DFT results

Task: estimate the DFT (r2SCAN) result for the recoil ejection of F from the surface of m-HfO2(001), bare and reconstructed, then with O replaced by 2 F at 5.7 per nm² (F knocked outward at 0° to the surface normal, no atom higher, 1 F-Hf bond to the substrate, 1.06 nm² supercell at 0 K).
Answer: initial length of the F–Hf bond to the surface 1.89 angstrom, q_Bader of the kicked F (before the kick) -0.67 e and average Bader charge on the bonded Hf neighbours prior to recoil 2.74 e

Q: What does transition-state theory on HSE06-D3(BJ)//r2SCAN+rVV10 give for the reaction O-SiH2(SiH3)* + NH3 → O-SiH2(NH2)* + SiH4 (co-reactant's ligand exchange; following O-H* + Si3H8 → O-SiH2(SiH3)* + SiH4; the grafted Si is bonded to one O of the surface) on α-cristobalite SiO2(101) with 4.9 single silanols per nm² (1.63 nm² cell) (remark: r2SCAN+rVV10 missed its lab check on barriers; a higher saddle may lie on the way)?
A: The log10 of the rate constant (s⁻¹) for reaction from the adsorbed state at 300 °C is -1.9 and the log10 of the rate constant (s⁻¹) for reaction from the adsorbed state at 400 °C is 0.1.